Within r²SCAN molecular dynamics, the recoil ejection of NH from the surface of AlN(10-10) terminated by one OH per surface Al atom and one H per surface N atom (outward momentum normal to the surface imparted to the entire NH moiety, attached via 3 N–Al bonds with its N lying 2.25 Å beneath the topmost atom, 0.93 nm² simulation cell, 0 K) (remark: not checked against measurements) is found to have a kinetic energy left in the outward centre-of-mass motion of NH once free of the surface, estimated for a recoil of 10.84 eV of 0.26 eV and a kinetic energy left in the outward centre-of-mass motion of NH once free of the surface, estimated for a recoil of 11.47 eV of 1.28 eV.